Calculated properties

According to ωB97M-V//r2SCAN+rVV10, the reaction Hf* + F* + H2(g) → HfH* + HF(g) at a top Hf atom (originally bonded to 6 F; already out on the surface, 6.3 Å from its lattice site) on fluorinated monoclinic HfO2(-111), with 18.3 F per nm² (in a rebuilt form of the surface, 1.31 nm² cell) (remark: not checked against measurements; the surface has many rebuilt forms, and lower ones may exist; the surface is metastable, as it has a lower form) has a reaction energy for uptake of the ligand of 2.30 eV.